DFT results

With r²SCAN+rVV10, we obtain for an Im-3m Na(100)/Pm-3m BaNbO₃(100) junction a work of separation of 1.05 J/m², a shortest distance across of 2.54 Å and a contact potential of 0.138 eV.
With r²SCAN+rVV10 with HSE06 band edges, we obtain for Pa-3 SrN₂O₆(100)/Fm-3m RbI(100) a valence offset (film less substrate) of -2.75 eV and a conduction offset (film less substrate) of -1.57 eV.
With r²SCAN+rVV10, we obtain for a Cmcm BaCu₄S₃(011)/P4/nmm LaOF(100) junction a work of separation of 0.873 J/m², a shortest distance across of 1.94 Å and an interface dipole of 2.05 eV.
With HSE06 with spin–orbit coupling, we obtain for an Al₀.₉₃₇₅Ga₀.₀₆₂₅As/Ge₀.₈₇₅Sn₀.₁₂₅ heterostructure, coherently strained to (110)-oriented Ge a hole barrier from the first layer into the second of -1.47 eV, a theoretical first layer's gap of 1.96 eV and a theoretical second layer's gap of 0.266 eV.